Computed values

Nb6NiSn2 (P-62m)
functional: r²SCAN
wavelength of the reflectance dip: 430 nm
reflectivity at the dip: 49 %

NiThI (C2/m, #12)
functional: r²SCAN+rVV10
wavelength of the reflectance dip: 720 nm
reflectivity at the dip: 29 %